DFT results

1. monoclinic As₃Ga₄In₆P₆Sb in Pm: rSCAN (remark: doubtful: it includes the strain energy of another functional's geometry) energy of mixing ΔE_mix (reference states: In₃Ga₂P₃As₂ and In₃Ga₂P₃Sb₂, both in space group Cm) -2.581 meV/atom